Relaxed structures from a DFT study of W on Si's site at the C core of the basal 90° Shockley partial in SiC (P63mc)

They can include metastable forms and reference structures, such as a clean host or a free molecule. Learned potentials proposed many of the starting structures, and made any amorphous part.

The defect in the dipole's cell (C448Si447W), relaxed in r2SCAN:
896
Lattice="19.5527 -20.1928 -1.5565 17.7566 20.1928 1.5522 0 0 12.3107" pbc="T T T"
C 17.576 -17.965 -0.024
Si 19.366 -17.341 -0.022
C 19.452 -15.448 -0.02
Si 15.937 -14.798 -0.018
Si 21.239 -14.82 -0.02
C 15.969 -12.908 -0.015
C 21.281 -12.917 -0.018
Si 14.205 -12.28 -0.014
Si 19.51 -12.287 -0.016
Si 24.848 -12.302 -0.02
C 14.206 -10.408 -0.012
C 19.521 -10.395 -0.013
C 24.864 -10.392 -0.014
Si 12.431 -9.8 -0.013
Si 17.743 -9.767 -0.011
Si 23.082 -9.751 -0.013
Si 28.432 -9.758 -0.014
C 12.418 -7.93 -0.017
C 17.723 -7.875 -0.008
C 23.077 -7.841 -0.009
C 28.443 -7.829 -0.009
Si 8.885 -7.349 -0.027
Si 14.177 -7.293 -0.01
Si 19.491 -7.24 -0.008
Si 24.858 -7.195 -0.008
Si 30.236 -7.205 -0.018
C 8.893 -5.495 -0.049
C 14.14 -5.418 -0.005
C 19.439 -5.351 -0.005
C 24.83 -5.283 -0.003
C 30.263 -5.288 -0.023
Si 10.657 -4.903 -0.015
Si 5.418 -4.796 -0.026
Si 15.88 -4.753 -0.003
Si 21.203 -4.705 -0.007
Si 32.084 -4.689 -0.016
Si 26.62 -4.616 0.03
C 10.673 -3.079 -0.007
C 5.503 -2.912 -0.028
C 15.78 -2.862 0.005
C 21.087 -2.81 -0.009
C 32.166 -2.784 -0.023
Si 13.994 -2.261 0.009
Si 3.79 -2.229 -0.016
Si 19.267 -2.198 -0.001
Si 24.642 -2.114 0.012
Si 30.377 -2.108 -0.033
C 13.768 -0.373 0.034
C 3.975 -0.331 -0.005
C 19.055 -0.313 0.003
C 36.009 -0.303 -0.018
C 26.564 -2.683 0.09
Si 11.94 0.195 0.074
Si 27.167 0.537 0.37
W 8.986 0.196 1.331
C 8.128 -2.959 1.425
Si 25.076 0.535 1.404
C 20.228 -17.977 1.519
Si 22.034 -17.357 1.52
C 22.115 -15.46 1.52
C 16.803 -15.434 1.52
Si 18.581 -14.808 1.518
Si 23.912 -14.841 1.519
C 13.324 -12.887 1.526
C 18.622 -12.912 1.522
C 23.95 -12.931 1.521
Si 16.855 -12.283 1.523
Si 22.175 -12.29 1.522
C 11.549 -10.416 1.527
C 16.861 -10.401 1.526
C 22.19 -10.39 1.525
C 27.539 -10.404 1.525
Si 9.773 -9.811 1.525
Si 15.085 -9.782 1.528
Si 20.407 -9.76 1.527
Si 25.759 -9.749 1.525
C 9.768 -7.947 1.515
C 15.067 -7.9 1.529
C 20.392 -7.861 1.53
C 25.763 -7.828 1.529
Si 11.538 -7.343 1.527
Si 16.826 -7.26 1.531
Si 22.168 -7.223 1.53
Si 27.55 -7.185 1.534
C 11.525 -5.49 1.53
C 6.278 -5.434 1.51
C 16.776 -5.375 1.536
C 22.12 -5.329 1.533
C 27.558 -5.266 1.546
Si 8.052 -4.846 1.477
Si 13.255 -4.805 1.534
Si 18.529 -4.727 1.535
Si 23.893 -4.674 1.534
Si 29.387 -4.655 1.53
C 2.901 -2.86 1.525
C 13.189 -2.921 1.546
C 18.414 -2.834 1.538
C 23.776 -2.78 1.536
C 29.456 -2.759 1.529
Si 11.419 -2.352 1.53
Si 6.42 -2.271 1.481
Si 16.61 -2.22 1.547
Si 21.939 -2.174 1.535
Si 33.12 -2.174 1.52
C 6.684 -0.411 1.461
C 1.343 -0.312 1.535
C 21.691 -0.292 1.533
C 33.36 -0.282 1.493
Si 3.15 0.309 1.534
Si 19.891 0.328 1.544
Si 35.161 0.336 1.513
Si 29.925 0.393 1.519
C 3.344 2.202 1.532
C 8.857 2.177 1.504
C 19.72 2.221 1.546
Si 10.748 2.736 1.544
Si 5.163 2.812 1.524
Si 21.464 2.866 1.542
Si 31.855 2.892 1.538
C 10.664 4.643 1.543
C 5.239 4.711 1.53
C 16.059 4.708 1.547
C 21.392 4.75 1.546
C 31.918 4.777 1.538
Si 7.043 5.321 1.522
Si 12.459 5.305 1.546
Si 17.832 5.353 1.545
Si 28.423 5.455 1.546
C 7.073 7.238 1.532
C 12.435 7.219 1.545
C 17.794 7.25 1.544
C 23.116 7.284 1.547
C 28.423 7.319 1.542
Si 10.65 7.854 1.542
Si 16.009 7.867 1.545
Si 21.34 7.89 1.545
Si 26.649 7.914 1.548
C 10.657 9.772 1.543
C 16.006 9.763 1.544
C 21.33 9.769 1.542
C 26.643 9.774 1.54
Si 14.229 10.401 1.544
Si 19.559 10.399 1.542
Si 24.868 10.386 1.54
C 14.254 12.308 1.545
C 19.577 12.291 1.54
C 24.869 12.254 1.534
Si 16.044 12.93 1.543
Si 21.353 12.906 1.537
C 16.101 14.825 1.542
C 21.398 14.789 1.535
Si 17.898 15.453 1.54
C 18.01 17.349 1.542
Si 16.26 17.995 1.541
Si 27.662 -2.092 1.605
C 11.115 -0.498 1.56
C 16.383 -0.335 1.564
Si 14.552 0.273 1.588
C 14.37 2.169 1.56
C 30.08 2.286 1.554
C 24.907 2.387 1.551
Si 16.144 2.816 1.552
Si 26.659 2.99 1.601
C 26.661 4.845 1.573
Si 23.143 5.405 1.551
C 28.155 -0.24 1.734
Si 8.889 -7.343 3.049
C 8.896 -5.48 3.034
C 5.54 -2.893 3.041
Si 8.934 -2.44 3.021
Si 24.683 -2.118 3.044
C 8.896 -0.598 2.982
C 24.408 -0.236 3.001
C 30.819 -0.25 3.01
Si 5.863 0.257 3.032
Si 32.563 0.36 3.044
C 17.571 -17.964 3.055
Si 19.362 -17.339 3.055
C 19.448 -15.446 3.057
Si 15.946 -14.784 3.06
Si 21.235 -14.818 3.057
C 15.976 -12.9 3.063
C 21.279 -12.916 3.06
Si 14.207 -12.282 3.066
Si 19.508 -12.286 3.062
Si 24.849 -12.3 3.06
C 14.208 -10.411 3.067
C 19.52 -10.395 3.065
C 24.865 -10.391 3.064
Si 12.434 -9.804 3.066
Si 17.741 -9.768 3.067
Si 23.082 -9.751 3.065
Si 28.433 -9.756 3.067
C 12.423 -7.938 3.065
C 17.722 -7.876 3.07
C 23.077 -7.841 3.068
C 28.443 -7.828 3.074
Si 14.178 -7.293 3.069
Si 19.49 -7.241 3.07
Si 24.859 -7.195 3.068
Si 30.237 -7.204 3.075
C 14.141 -5.418 3.073
C 19.437 -5.352 3.073
C 24.833 -5.286 3.069
C 30.265 -5.288 3.081
Si 10.657 -4.879 3.065
Si 5.434 -4.786 3.05
Si 15.879 -4.751 3.076
Si 21.2 -4.707 3.072
Si 32.091 -4.697 3.07
Si 26.623 -4.618 3.075
C 10.661 -3.019 3.085
C 15.774 -2.858 3.085
C 21.08 -2.815 3.072
C 32.185 -2.802 3.072
C 26.572 -2.687 3.077
Si 13.98 -2.259 3.093
Si 3.815 -2.228 3.054
Si 19.263 -2.199 3.077
Si 30.414 -2.112 3.065
C 13.675 -0.378 3.142
C 4.027 -0.332 3.058
C 19.042 -0.315 3.076
C 36.002 -0.301 3.063
Si 0.505 0.324 3.076
Si 17.239 0.308 3.09
Si 22.551 0.361 3.051
C 11.636 2.093 3.105
C 6.064 2.161 3.053
C 17.063 2.202 3.087
C 22.35 2.248 3.083
C 32.708 2.254 3.069
C 27.523 2.375 3.146
Si 7.891 2.78 3.056
Si 13.439 2.765 3.1
Si 18.819 2.842 3.082
Si 24.067 2.93 3.101
Si 34.482 2.87 3.067
Si 29.274 2.997 3.089
C 7.938 4.678 3.059
C 13.364 4.669 3.088
C 18.735 4.73 3.083
C 24.027 4.801 3.101
C 29.297 4.848 3.08
Si 9.75 5.286 3.082
Si 15.148 5.329 3.086
Si 20.496 5.375 3.083
Si 25.779 5.444 3.106
Si 31.067 5.433 3.077
C 9.755 7.212 3.081
C 15.116 7.234 3.084
C 20.46 7.264 3.083
C 25.767 7.31 3.091
Si 7.974 7.87 3.076
Si 13.329 7.857 3.085
Si 18.681 7.879 3.082
Si 23.992 7.905 3.086
Si 29.308 7.914 3.081
C 13.331 9.765 3.083
C 18.673 9.768 3.081
C 23.984 9.772 3.079
Si 11.553 10.42 3.082
Si 16.9 10.4 3.081
Si 22.214 10.398 3.079
C 11.57 12.344 3.084
C 16.923 12.299 3.081
C 22.226 12.281 3.076
Si 18.705 12.923 3.079
Si 24.001 12.883 3.071
Si 13.369 12.951 3.082
C 18.762 14.813 3.078
C 13.415 14.851 3.081
Si 20.549 15.438 3.074
Si 15.226 15.468 3.08
C 15.332 17.366 3.079
Si 18.919 17.984 3.081
Si 11.756 0.174 3.179
Si 27.873 0.563 3.441
Si 8.411 0.251 4.504
Si 29.968 0.538 4.467
C 20.226 -17.976 4.59
Si 22.031 -17.355 4.591
C 22.112 -15.459 4.593
C 16.801 -15.435 4.598
Si 18.579 -14.808 4.597
Si 23.91 -14.84 4.592
C 13.321 -12.894 4.605
C 18.621 -12.912 4.6
C 23.949 -12.93 4.596
Si 16.855 -12.283 4.603
Si 22.174 -12.289 4.598
C 11.551 -10.417 4.606
C 16.86 -10.4 4.606
C 22.19 -10.389 4.603
C 27.538 -10.402 4.603
Si 9.774 -9.814 4.601
Si 15.085 -9.78 4.606
Si 20.408 -9.759 4.604
Si 25.76 -9.747 4.603
C 9.77 -7.951 4.589
C 15.066 -7.898 4.609
C 20.394 -7.858 4.608
C 25.762 -7.825 4.608
Si 11.538 -7.342 4.601
Si 16.826 -7.259 4.609
Si 22.17 -7.22 4.607
Si 27.545 -7.175 4.613
C 6.267 -5.452 4.589
C 11.526 -5.486 4.605
C 16.776 -5.374 4.614
C 22.127 -5.323 4.609
C 27.536 -5.242 4.625
Si 8.037 -4.882 4.58
Si 13.261 -4.811 4.616
Si 18.529 -4.727 4.613
Si 23.904 -4.666 4.607
Si 29.341 -4.603 4.607
C 8.088 -3.026 4.552
C 2.91 -2.854 4.596
C 13.203 -2.929 4.634
C 18.413 -2.835 4.617
C 23.81 -2.764 4.599
C 29.338 -2.63 4.601
Si 6.414 -2.285 4.59
Si 16.613 -2.22 4.623
Si 21.95 -2.171 4.604
Si 33.131 -2.175 4.601
C 6.636 -0.382 4.626
C 1.378 -0.312 4.613
C 16.397 -0.334 4.627
C 21.691 -0.292 4.581
C 33.361 -0.283 4.598
Si 3.208 0.304 4.622
Si 14.581 0.278 4.643
Si 19.888 0.328 4.604
Si 35.159 0.337 4.604
Si 25.116 0.387 4.6
C 8.788 2.114 4.564
C 3.365 2.196 4.615
C 14.388 2.173 4.632
C 19.715 2.22 4.62
C 24.954 2.285 4.632
C 30.138 2.388 4.617
Si 10.68 2.689 4.627
Si 5.191 2.79 4.616
Si 16.153 2.82 4.626
Si 21.458 2.866 4.619
Si 31.888 2.934 4.611
C 10.651 4.622 4.623
C 5.248 4.698 4.614
C 16.065 4.711 4.624
C 21.389 4.752 4.622
C 26.659 4.832 4.648
C 31.938 4.806 4.614
Si 7.05 5.32 4.611
Si 12.448 5.295 4.625
Si 17.835 5.355 4.622
Si 23.137 5.417 4.627
Si 28.423 5.444 4.629
C 7.074 7.239 4.615
C 12.433 7.215 4.623
C 17.796 7.251 4.621
C 23.112 7.292 4.624
C 28.424 7.312 4.622
Si 10.651 7.858 4.62
Si 16.011 7.869 4.621
Si 21.338 7.893 4.621
Si 26.649 7.912 4.626
C 10.657 9.775 4.621
C 16.007 9.765 4.62
C 21.329 9.772 4.618
C 26.643 9.772 4.617
Si 14.23 10.404 4.62
Si 19.56 10.402 4.619
Si 24.869 10.387 4.616
C 14.254 12.312 4.62
C 19.579 12.294 4.617
C 24.872 12.259 4.61
Si 16.044 12.932 4.619
Si 21.357 12.911 4.614
C 16.101 14.826 4.618
C 21.408 14.797 4.611
Si 17.899 15.455 4.617
C 18.011 17.352 4.618
Si 16.258 17.996 4.619
Si 11.437 -2.391 4.66
Si 27.38 -2.063 4.672
Si 26.665 2.972 4.674
C 26.892 -0.232 4.797
C 11.019 -0.56 4.884
C 9.503 -0.559 5.685
Si 8.989 -2.396 6.035
C 17.574 -17.965 6.128
Si 19.362 -17.34 6.129
C 19.449 -15.447 6.134
Si 15.936 -14.798 6.138
Si 21.235 -14.818 6.132
C 15.969 -12.908 6.14
C 21.28 -12.916 6.136
Si 14.205 -12.281 6.142
Si 19.509 -12.286 6.139
Si 24.848 -12.3 6.135
C 14.207 -10.409 6.144
C 19.52 -10.394 6.142
C 24.864 -10.391 6.141
Si 12.432 -9.801 6.146
Si 17.742 -9.767 6.144
Si 23.082 -9.75 6.142
Si 28.433 -9.755 6.142
C 12.419 -7.931 6.146
C 17.723 -7.875 6.147
C 23.076 -7.841 6.146
C 28.443 -7.828 6.147
Si 8.889 -7.363 6.128
Si 14.177 -7.291 6.15
Si 19.491 -7.24 6.147
Si 24.858 -7.194 6.147
Si 30.237 -7.204 6.138
C 8.901 -5.518 6.111
C 30.263 -5.288 6.132
Si 5.42 -4.804 6.126
Si 21.203 -4.705 6.148
Si 32.084 -4.689 6.139
C 5.509 -2.915 6.116
C 21.087 -2.81 6.146
C 32.165 -2.784 6.131
Si 3.804 -2.232 6.143
Si 30.376 -2.108 6.122
C 24.231 -0.26 6.104
C 36.015 -0.303 6.132
C 30.641 -0.217 6.074
Si 0.506 0.324 6.141
Si 22.486 0.351 6.131
Si 32.494 0.37 6.116
C 32.695 2.255 6.147
Si 7.946 2.747 6.136
Si 34.476 2.867 6.147
C 7.95 4.663 6.146
Si 23.995 12.872 6.149
Si 20.552 15.44 6.15
C 14.14 -5.415 6.158
C 19.439 -5.351 6.15
C 24.83 -5.283 6.152
Si 10.656 -4.904 6.153
Si 15.882 -4.753 6.156
Si 26.62 -4.616 6.186
C 10.667 -3.074 6.176
C 15.784 -2.862 6.166
C 26.564 -2.683 6.245
Si 14.002 -2.26 6.175
Si 19.267 -2.198 6.153
Si 24.641 -2.114 6.167
C 13.79 -0.372 6.195
C 4.066 -0.338 6.19
C 19.053 -0.313 6.155
Si 5.937 0.249 6.232
Si 17.237 0.309 6.169
C 6.094 2.15 6.172
C 11.685 2.116 6.162
C 17.062 2.202 6.168
C 22.341 2.247 6.153
C 27.511 2.353 6.226
Si 13.461 2.79 6.166
Si 18.819 2.84 6.162
Si 24.061 2.934 6.155
Si 29.265 2.944 6.172
C 13.377 4.686 6.164
C 18.736 4.729 6.161
C 24.024 4.803 6.159
C 29.29 4.817 6.166
Si 9.756 5.29 6.159
Si 15.156 5.337 6.162
Si 20.496 5.374 6.161
Si 25.779 5.441 6.18
Si 31.061 5.421 6.156
C 9.756 7.216 6.158
C 15.121 7.239 6.16
C 20.461 7.264 6.16
C 25.767 7.309 6.167
Si 7.975 7.873 6.155
Si 13.333 7.86 6.159
Si 18.681 7.88 6.16
Si 23.992 7.904 6.162
Si 29.309 7.915 6.159
C 13.333 9.765 6.159
C 18.673 9.768 6.158
C 23.984 9.771 6.156
Si 11.556 10.416 6.16
Si 16.9 10.4 6.159
Si 22.213 10.394 6.156
C 11.576 12.333 6.162
C 16.923 12.3 6.158
C 22.222 12.275 6.153
Si 13.372 12.949 6.162
Si 18.706 12.923 6.156
C 13.421 14.848 6.162
C 18.764 14.814 6.154
Si 15.229 15.467 6.158
C 15.338 17.364 6.158
Si 18.927 17.985 6.155
Si 11.998 0.219 6.252
Si 27.167 0.537 6.525
Si 9.442 0.203 7.44
Si 8.036 -4.886 7.628
C 8.076 -3.041 7.551
C 33.359 -0.282 7.645
Si 25.076 0.535 7.559
C 8.968 2.101 7.606
C 20.22 -17.977 7.668
Si 22.023 -17.353 7.666
C 22.11 -15.457 7.67
C 16.803 -15.434 7.675
Si 18.58 -14.808 7.673
Si 23.907 -14.837 7.666
C 13.325 -12.888 7.681
C 18.622 -12.912 7.677
C 23.948 -12.928 7.673
Si 16.855 -12.284 7.678
Si 22.173 -12.289 7.676
C 11.55 -10.419 7.684
C 16.861 -10.401 7.682
C 22.189 -10.389 7.68
C 27.539 -10.403 7.68
Si 9.774 -9.814 7.682
Si 15.086 -9.782 7.684
Si 20.407 -9.759 7.682
Si 25.759 -9.748 7.68
C 9.77 -7.952 7.674
C 15.068 -7.901 7.686
C 20.392 -7.86 7.685
C 25.763 -7.828 7.685
Si 11.536 -7.336 7.689
Si 16.828 -7.26 7.687
Si 22.168 -7.223 7.685
Si 27.55 -7.184 7.69
C 6.261 -5.456 7.667
C 11.519 -5.477 7.698
C 16.779 -5.375 7.692
C 22.12 -5.329 7.688
C 27.558 -5.266 7.701
Si 13.251 -4.796 7.696
Si 18.531 -4.727 7.691
Si 23.893 -4.673 7.689
Si 29.387 -4.655 7.686
C 2.895 -2.866 7.674
C 13.181 -2.905 7.712
C 18.419 -2.834 7.694
C 23.776 -2.78 7.691
C 29.456 -2.759 7.685
Si 6.381 -2.357 7.67
Si 11.412 -2.319 7.708
Si 16.619 -2.219 7.704
Si 21.939 -2.174 7.69
Si 33.12 -2.174 7.673
C 1.344 -0.314 7.68
C 16.397 -0.333 7.72
C 21.69 -0.292 7.687
Si 3.15 0.307 7.687
Si 14.578 0.281 7.749
Si 19.89 0.328 7.698
Si 35.159 0.336 7.662
Si 29.925 0.393 7.675
C 3.345 2.201 7.685
C 14.379 2.175 7.717
C 19.72 2.221 7.7
C 30.08 2.286 7.709
C 24.907 2.387 7.707
Si 5.171 2.805 7.683
Si 10.752 2.759 7.695
Si 16.15 2.82 7.708
Si 21.464 2.866 7.697
Si 31.855 2.891 7.693
C 5.24 4.707 7.684
C 10.685 4.663 7.699
C 16.064 4.712 7.703
C 21.392 4.75 7.701
C 26.661 4.845 7.728
C 31.918 4.777 7.693
Si 7.047 5.321 7.676
Si 12.467 5.316 7.703
Si 17.834 5.355 7.7
Si 23.143 5.404 7.706
Si 28.423 5.455 7.701
C 7.072 7.24 7.689
C 12.441 7.227 7.7
C 17.796 7.251 7.699
C 23.116 7.284 7.702
C 28.424 7.318 7.697
Si 10.653 7.857 7.699
Si 16.011 7.87 7.7
Si 21.34 7.889 7.699
Si 26.649 7.913 7.704
C 10.657 9.775 7.699
C 16.007 9.765 7.698
C 21.329 9.767 7.695
C 26.644 9.773 7.696
Si 14.23 10.402 7.699
Si 19.559 10.399 7.696
Si 24.867 10.383 7.694
C 14.254 12.309 7.7
C 19.576 12.29 7.695
C 24.868 12.251 7.688
Si 16.044 12.931 7.697
Si 21.352 12.904 7.692
C 16.102 14.825 7.696
C 21.398 14.788 7.688
Si 17.899 15.453 7.693
C 18.013 17.349 7.692
Si 16.262 17.995 7.693
Si 27.662 -2.092 7.761
C 11.192 -0.426 7.791
Si 26.659 2.99 7.756
C 6.754 -0.518 7.869
C 28.155 -0.24 7.89
C 8.269 -0.533 8.638
Si 8.81 -2.361 9.091
Si 7.93 2.723 9.144
C 17.571 -17.965 9.21
Si 19.361 -17.34 9.209
C 19.448 -15.447 9.212
Si 15.947 -14.785 9.216
Si 21.235 -14.818 9.211
C 15.976 -12.901 9.219
C 21.279 -12.916 9.215
Si 14.207 -12.282 9.221
Si 19.508 -12.286 9.217
Si 24.849 -12.303 9.212
C 14.208 -10.411 9.223
C 19.52 -10.395 9.221
C 24.865 -10.393 9.218
Si 12.434 -9.803 9.222
Si 17.742 -9.769 9.222
Si 23.083 -9.752 9.22
Si 28.433 -9.757 9.222
C 12.424 -7.937 9.22
C 17.723 -7.877 9.225
C 23.077 -7.842 9.223
C 28.443 -7.828 9.23
Si 8.886 -7.347 9.207
Si 14.179 -7.292 9.223
Si 19.491 -7.241 9.225
Si 24.859 -7.196 9.224
Si 30.237 -7.204 9.23
C 8.884 -5.489 9.188
C 14.143 -5.416 9.227
C 19.438 -5.352 9.229
C 24.833 -5.287 9.225
C 30.265 -5.288 9.237
Si 5.412 -4.816 9.213
Si 10.624 -4.843 9.215
Si 15.881 -4.751 9.231
Si 21.202 -4.707 9.227
Si 32.091 -4.697 9.225
Si 26.623 -4.619 9.23
C 10.578 -2.95 9.227
C 5.496 -2.938 9.211
C 15.782 -2.858 9.24
C 21.083 -2.815 9.228
C 32.185 -2.802 9.227
C 26.572 -2.687 9.232
Si 3.785 -2.243 9.214
Si 19.267 -2.199 9.234
Si 24.682 -2.118 9.2
Si 30.415 -2.112 9.22
C 3.961 -0.344 9.226
C 19.046 -0.315 9.233
C 35.992 -0.302 9.211
C 24.407 -0.236 9.157
C 30.819 -0.25 9.164
Si 5.757 0.245 9.249
Si 0.489 0.323 9.22
Si 17.246 0.309 9.249
Si 22.55 0.361 9.206
Si 32.563 0.359 9.199
C 6.055 2.141 9.203
C 17.065 2.203 9.245
C 22.35 2.248 9.238
C 32.708 2.253 9.224
Si 18.82 2.843 9.239
Si 34.482 2.869 9.221
Si 29.274 2.996 9.245
C 7.945 4.648 9.193
C 13.373 4.68 9.244
C 18.736 4.731 9.239
C 29.297 4.848 9.235
Si 9.752 5.282 9.23
Si 15.153 5.334 9.243
Si 20.496 5.375 9.239
Si 31.068 5.432 9.233
C 9.754 7.211 9.236
C 15.119 7.238 9.239
C 20.461 7.264 9.238
C 25.767 7.31 9.246
Si 7.975 7.871 9.229
Si 13.331 7.86 9.241
Si 18.681 7.879 9.237
Si 23.992 7.904 9.241
Si 29.309 7.912 9.237
C 13.331 9.767 9.24
C 18.672 9.766 9.235
C 23.983 9.77 9.234
Si 11.553 10.42 9.239
Si 16.899 10.4 9.237
Si 22.211 10.392 9.234
C 11.57 12.344 9.24
C 16.921 12.298 9.236
C 22.219 12.272 9.231
Si 18.703 12.92 9.234
Si 23.993 12.868 9.226
Si 13.369 12.951 9.237
C 18.759 14.81 9.232
C 13.415 14.851 9.236
Si 20.545 15.431 9.228
Si 15.226 15.467 9.234
C 15.332 17.366 9.231
Si 18.916 17.982 9.23
Si 13.994 -2.254 9.252
C 13.721 -0.371 9.308
C 11.66 2.115 9.265
C 27.523 2.375 9.302
Si 13.449 2.779 9.259
Si 24.066 2.93 9.257
C 24.026 4.801 9.256
Si 25.779 5.444 9.262
Si 11.85 0.208 9.37
Si 27.874 0.563 9.596
Si 8.316 0.192 10.452
Si 29.969 0.538 10.623
C 20.224 -17.977 10.747
Si 22.027 -17.354 10.745
C 22.112 -15.458 10.748
Si 23.91 -14.838 10.744
C 9.768 -7.947 10.747
Si 11.534 -7.334 10.749
C 6.257 -5.463 10.749
C 11.518 -5.473 10.743
Si 8.02 -4.873 10.719
C 8.047 -3.018 10.671
Si 6.37 -2.295 10.747
C 21.691 -0.292 10.737
C 8.772 2.078 10.687
Si 5.168 2.805 10.748
Si 7.048 5.307 10.743
C 16.802 -15.436 10.754
Si 18.58 -14.81 10.754
C 13.321 -12.894 10.76
C 18.622 -12.913 10.756
C 23.949 -12.929 10.75
Si 16.856 -12.284 10.759
Si 22.174 -12.29 10.754
C 11.549 -10.417 10.76
C 16.861 -10.401 10.761
C 22.19 -10.39 10.758
C 27.538 -10.406 10.757
Si 9.773 -9.811 10.758
Si 15.086 -9.781 10.761
Si 20.408 -9.759 10.76
Si 25.759 -9.749 10.758
C 15.068 -7.899 10.762
C 20.394 -7.859 10.763
C 25.762 -7.826 10.763
Si 16.827 -7.26 10.764
Si 22.17 -7.22 10.763
Si 27.545 -7.176 10.768
C 16.778 -5.375 10.769
C 22.127 -5.323 10.765
C 27.536 -5.242 10.78
Si 13.258 -4.809 10.765
Si 18.53 -4.727 10.769
Si 23.905 -4.667 10.763
Si 29.341 -4.604 10.762
C 2.892 -2.864 10.756
C 13.196 -2.932 10.774
C 18.416 -2.835 10.772
C 23.81 -2.764 10.755
C 29.339 -2.631 10.757
Si 11.432 -2.378 10.785
Si 16.617 -2.219 10.779
Si 21.95 -2.171 10.76
Si 33.13 -2.175 10.757
Si 27.38 -2.063 10.827
C 6.556 -0.399 10.783
C 1.332 -0.314 10.761
C 16.408 -0.334 10.789
C 33.36 -0.283 10.754
Si 3.134 0.306 10.768
Si 14.596 0.281 10.811
Si 19.889 0.328 10.762
Si 35.157 0.336 10.759
Si 25.116 0.387 10.755
C 3.343 2.199 10.758
C 14.39 2.175 10.793
C 19.715 2.22 10.776
C 24.954 2.285 10.788
C 30.138 2.388 10.773
Si 10.669 2.678 10.772
Si 16.154 2.821 10.785
Si 21.458 2.866 10.775
Si 31.889 2.934 10.767
Si 26.665 2.971 10.83
C 10.644 4.616 10.776
C 5.24 4.706 10.756
C 16.066 4.712 10.78
C 21.389 4.752 10.777
C 26.659 4.832 10.803
C 31.938 4.805 10.769
Si 12.445 5.292 10.779
Si 17.835 5.356 10.778
Si 23.137 5.417 10.783
Si 28.423 5.444 10.785
C 7.075 7.231 10.764
C 12.431 7.213 10.777
C 17.796 7.251 10.777
C 23.112 7.291 10.78
C 28.423 7.311 10.778
Si 10.649 7.854 10.775
Si 16.011 7.869 10.777
Si 21.337 7.892 10.777
Si 26.649 7.912 10.782
C 10.656 9.773 10.776
C 16.007 9.765 10.776
C 21.327 9.768 10.774
C 26.643 9.772 10.774
Si 14.23 10.404 10.777
Si 19.557 10.398 10.775
Si 24.869 10.384 10.772
C 14.253 12.311 10.776
C 19.573 12.288 10.773
C 24.869 12.254 10.766
Si 16.043 12.931 10.775
Si 21.349 12.9 10.77
C 16.099 14.825 10.773
C 21.392 14.781 10.767
Si 17.896 15.452 10.771
C 18.006 17.35 10.77
Si 16.254 17.995 10.771
C 11.037 -0.553 10.965
C 26.892 -0.232 10.953
C 9.497 -0.611 11.593
Si 9.001 -2.393 12.123
C 30.642 -0.217 12.23
Si 7.876 2.742 12.232
C 24.231 -0.26 12.26
Si 0.495 0.324 12.303
Si 5.803 0.266 12.31
Si 17.239 0.308 12.33
Si 22.487 0.351 12.287
Si 32.496 0.369 12.273
C 11.66 2.105 12.32
C 6.039 2.166 12.293
C 17.062 2.201 12.326
C 22.341 2.247 12.309
C 32.696 2.254 12.304
Si 13.448 2.78 12.322
Si 18.82 2.84 12.319
Si 24.061 2.934 12.31
Si 29.265 2.944 12.327
Si 34.478 2.866 12.304
C 7.938 4.655 12.289
C 13.37 4.678 12.319
C 18.736 4.729 12.318
C 24.024 4.803 12.314
C 29.29 4.817 12.321
Si 9.747 5.279 12.306
Si 15.151 5.333 12.317
Si 20.496 5.373 12.317
Si 25.779 5.441 12.336
Si 31.061 5.421 12.311
C 9.753 7.208 12.313
C 15.118 7.236 12.316
C 20.461 7.263 12.317
C 25.767 7.308 12.323
Si 7.974 7.868 12.306
Si 13.33 7.855 12.315
Si 18.681 7.879 12.316
Si 23.992 7.904 12.318
Si 29.308 7.915 12.314
C 13.332 9.762 12.315
C 18.672 9.766 12.315
C 23.983 9.771 12.313
Si 11.555 10.415 12.315
Si 16.899 10.399 12.315
Si 22.211 10.392 12.312
C 11.576 12.332 12.318
C 16.921 12.298 12.314
C 22.218 12.271 12.309
Si 13.371 12.948 12.317
Si 18.703 12.921 12.312
Si 23.992 12.867 12.306
C 13.421 14.848 12.318
C 18.757 14.811 12.31
Si 20.544 15.433 12.308
Si 15.229 15.466 12.314
C 15.338 17.364 12.314
Si 18.912 17.982 12.311
C 27.511 2.353 12.381
